Ce-doped polar orthorhombic HfO₂ (Pca2₁) with Ce on 6.25% of cation sites ((111) film, 0% biaxial strain, Hf₃₀Ce₂O₆₄ SQS cell, single domain, axis 1 = long axis, axis 3 ∥ P (fluorite reference)) was studied in r²SCAN+rVV10 (remark: not checked against measurements), where its piezoelectric constant e33 equals -1.45 C/m², its piezoelectric constant e31 equals -1.54 C/m², its piezoelectric constant e32 equals -1.44 C/m², its piezoelectric constant e15 equals -0.20 C/m² and its piezoelectric constant e24 equals 0.64 C/m².